Computed values

We ran GFN1-xTB (tight binding) on ordered In₀.₂₅Ga₀.₅Al₀.₂₅As (#156) and found that its atomic volume is 23.7 A^3/atom.